Calculated properties

| formula | case | theory | remark | result |
|---|---|---|---|---|
| a-In–Ga–Zn–O with cation ratio In:Ga:Zn = 2:3:1 | O atom (bonded to 3 Ga; 2.53 Å from the defect) at an O vacancy (charge +2; the missing O was bonded to 2 In, 1 Ga and 1 Zn; nearest metals In at 2.1 Å, Ga at 2.2 Å, In at 2.3 Å, Zn at 2.6 Å and In at 3.2 Å) | DFT (r2SCAN) | not checked against measurements; a learned potential made the glass; without the cell's charged background, about 0.2 eV higher per unit of positive charge; with the core hole its sign may differ | initial-state contribution to the O 1s binding energy shift from the average over O atoms in the defect-free film 0.76 eV; initial-state chemical shift of the O 1s XPS binding energy from the same atom's defect-free value 0.54 eV |
| N_i at the Σ5 (310)[001] STGB in fcc Cu | one N atom per 0.20 nm² of boundary, pulled along its normal at 0 K with the lateral lattice held, 40-site bicrystal 3.6 Å across at its narrowest with boundaries 12 Å apart | DFT (r2SCAN) | not checked against measurements | change in ideal tensile strength relative to the clean grain boundary -27.6 % |
| reaction H2* + Br* → HBr* + H* on Si/Ti-terminated C54-TiSi2(131) (axes a < b < c) | - | rev-vdW-DF2 | not checked against measurements | energy of reaction with all species adsorbed separately 1.56 eV |
| a-Al₂O₃ on a-InGaZnO₄ | Ga atom (bonded to 5 O at 1.91 to 2.01 Å; 3.7 Å from the defect's centre; 0.6 Å into the amorphous InGaZnO4 from the interface) at a Ga vacancy with added 2 H (charge -1; 2.3 Å into the amorphous InGaZnO4 from the interface) in a stack | r²SCAN ΔSCF on HSE06 geometries | atoms' shifts narrowly missed their lab check; one small model of the interface; includes a wider rearrangement of the stack; an unsure alignment; the passivant doesn't stay bonded at the defect | Ga 2p core-level shift with respect to the mean binding energy in the interior of a-InGaZnO₄ without the defect -0.38 eV |
| reaction TaCp2N* → TaCpN* + (Cp)* on N-terminated ε-TaN(10-11) | - | harmonic transition-state theory on rev-vdW-DF2 | this method missed its lab check on barriers; an adsorbate's ring lies on the surface, and has nearly left its metal | log10 of the rate constant of the forward reaction in s⁻¹ at 200 °C 10.2; log10 of the rate constant of the forward reaction in s⁻¹ at 300 °C 10.8; log10 of the rate constant of the forward reaction in s⁻¹ at 400 °C 11.1 |
| H-covered 3C-SiC(001)-2×1 | neutral Sn atom on Si's site, 1.52 nm² cell | ωB97M-V//r²SCAN+rVV10 | r2SCAN+rVV10 missed its lab check | surface-layer segregation energy, referenced to the ninth layer, negative if favourable -1.45 eV; energy of the atom in the third layer between the dimer rows relative to the ninth layer -0.20 eV; ΔE_seg (L9 → L3, sub-dimer-row site), <0 favourable 0.00 eV |
| gas-phase dissociative electron attachment e⁻ + Y(OH)(OEt)2 → Y(OEt)2 + OH⁻ | - | r²SCAN-D4//ωB97X-D3(BJ) | not checked against measurements | reaction threshold energy from thermochemistry at 0 K 3.47 eV |
| the reaction HfCpCl2* → HfCpCl* + Cl* on Hf/N-terminated HfN(100) | - | optB88-vdW//rev-vdW-DF2 | the same calculation in rev-vdW-DF2 missed its lab check | activation energy from the adsorbed reactant 0.44 eV |